Calculated properties

Compound & Space group & Theory & Average Bi Bader charge [e] & Average Sc Bader charge [e] & Average In Bader charge [e] & Average O Bader charge [e] \\
\hline
Bi2ScInO6 & R3 & DFT (r2SCAN) & 1.91 & 2.10 & 1.95 & -1.31 \\